Compound	Space group	System	Theory	Remark	Surface energy [J/m²]
sulvanite (Cu₃VS₄)	-	(100) facet	r²SCAN	-	0.57
ordered Mg₀.₂Hg₀.₄Cd₀.₄Te(112̄0) surface	R3m	-	r²SCAN+rVV10	-	0.35
Mo₃Os₂C(221) surface	P4₁32	-	r²SCAN	-	2.95
Sc₃TaCo₄(104) surface	P4/mmm	-	r²SCAN	-	2.05
Cd2ZnS3	Cc	(101) surface	r²SCAN+rVV10	-	0.61
CuCd2BSe4	I-4	(110) surface	r²SCAN	-	0.65
ScCrO3	Pnma	(100) surface	r²SCAN+U	-	1.91
Hf₅Ru₃(001) surface	P4/mmm	-	r²SCAN	-	2.02
Pd₆Cd₂H(331) surface	Fm3̄m	-	r²SCAN	-	1.36
Sn₄S₅(001) surface	I4/m	-	r²SCAN+rVV10	-	0.34
paraelectric LN(022̄1) surface	-	-	r²SCAN	perhaps lowered by a distortion	1.02
BaW₂O₆(132̄) surface	C2/m	-	r²SCAN	-	0.68
Fe4Ge3As	Pm	(11-1) surface	r²SCAN	-	1.29
telluropalladinite (Pd₉Te₄)	-	(101̄) facet	r²SCAN	-	0.76
Mg₃UN₄(021) surface	Cmmm	-	r²SCAN	-	0.81
K3BP2	C2/c	(110) surface	r²SCAN	-	0.27
Ba₂TeF₂(102) surface	I4/mmm	-	r²SCAN+rVV10	-	0.60
CsSn₆Te₈(21̄1̄1) surface	P3̄	-	r²SCAN+rVV10	perhaps lowered by a distortion	0.31
potassium tetraselenotungstate(010) surface	Pnma	-	r²SCAN+rVV10	-	0.23
Rb₃Mn₂Br₇(101) surface	I4/mmm	-	r²SCAN	-	0.19
V5C2	P-1	(11-1) surface	r²SCAN	-	2.96
Ru₃Os(101̄0) surface	P6₃/mmc	-	r²SCAN	-	3.24
TcZnSn₄(110) surface	I4/mcm	-	r²SCAN	-	0.91
Fe13Rh3	P4/mmm	(221) surface	r²SCAN	-	2.61
stannite-type Cu₂CdGeTe₄(001) surface	-	-	r²SCAN	-	0.32
Ni3(AsO4)2	Cmce	(131) surface	r²SCAN+U	-	1.18
LuHgIn(202̄1) surface	P6̄2m	-	r²SCAN	-	0.94
Mg2InTaO6	R3	(10-14) surface	r²SCAN	-	1.44
Ba₂CrTaO₆(101̄2) surface	P6₃/mmc	-	r²SCAN+U	perhaps lowered by a distortion	1.41
FeAl6	Cmcm	(201) surface, no spin	r²SCAN	-	1.35
CaPbZr₂O₆(010) surface	P1	-	r²SCAN	-	1.16
lithium cuprate(010) surface	Immm	-	r²SCAN	-	0.72